formula & system & functional & remark & result \\
\hline
polar orthorhombic (Pca21) ZrO2 with Zn on 3.12% of the cation sites and compensating vacancies on 1.56% of the O sites & (001) film at 0% biaxial strain, one quasi-random Zr31ZnO63 cell & r²SCAN+rVV10 & - & Q$_{Bader}$(Zn), mean 1.36 e; Q$_{Bader}$(Zr), mean 2.69 e; Q$_{Bader}$(O), mean -1.34 e \\
polar orthorhombic (Pca21) HfO2 with Cr on 18.8% of the cation sites and compensating vacancies on 4.69% of the O sites & stress-free, one quasi-random Hf26Cr6O61 cell, single domain, axis 1 the long one and 3 along the polarization as counted from fluorite & r²SCAN+rVV10 & - & e33^clamped-ion 0.52 C/m2; relaxed-ion minus clamped-ion piezoelectric constant e33 -2.15 C/m2; unrelaxed-ion elastic constant C33 441 GPa \\
an isolated pair of neutral Cd and Sn atoms & lowest electronic state found, relative to the separate atoms & scalar-relativistic LDA & not checked against measurements & pair interaction energy at an interatomic distance of 0.35 Å 9030.1 eV; pair interaction energy at an interatomic distance of 0.4 Å 6250.8 eV; pair interaction energy at an interatomic distance of 0.45 Å 4531.8 eV; pair interaction energy at an interatomic distance of 0.5 Å 3376.3 eV; pair interaction energy at an interatomic distance of 0.6 Å 1918.5 eV; pair interaction energy at an interatomic distance of 0.7 Å 1103.5 eV \\
W substituting for one Si atom at a depth of 4.6 Å in Si-terminated NiSi$_2$(111) & W shifts off the site during geometry optimization & BEEF-vdW on rescaled rev-vdW-DF2 geometries & the same calculation in rev-vdW-DF2 missed its lab check on pure metals & E$_f$(W_Si) with respect to solid W and Si 1.28 eV \\